Simulation summary

- In3AlAs4 (space group P-43m), F on As's site, an ordered alloy: r²SCAN+rVV10 nearest-neighbour distance dNN of F (neighbour: Al), charge 0 1.75 Å, off-centre displacement of the F atom at charge 0 1.12 Å
- CuAu-ordered Ga0.5Al0.5As (space group P-4m2), F interstitial (F_i), an ordered alloy: r2SCAN nearest-neighbour distance dNN of F (neighbour: Al), charge +1 1.77 Å, nearest-neighbour distance dNN of F (neighbour: Al), charge -1 1.93 Å